Simulation summary

Crystal & Space group & System & Functional & Remark & Result \\
\hline
MgO & Fm-3m & Mn on Mg's site, net spin 3 μB at charge +2 and 4 μB at charge +1 & r2SCAN + one-dimensional multiphonon theory with HSE06 coupling & the carrier changes its orbital on the way; other routes probably dominate; such values missed their lab check badly, and real capture can be far faster & direct multiphonon capture cross-section at 300 K (hole capture at charge +1) 1.5e-22 cm² \\
AlN(10-10), with one NH2 on each top Al and one H on each top N & - & F atom (bonded to Al of the surface; accepting an H bond from N) of reacted WF6 (split into F5H2NW (with NH2 from the slab, on N) and F (on Al)), coverage 1.08 per nm² & PBEsol ΔSCF on r2SCAN+rVV10 geometries & not checked against measurements; other products may be lower & core-level F 1s binding-energy shift (relative to F bonded to W in gaseous WF6) -4.38 eV \\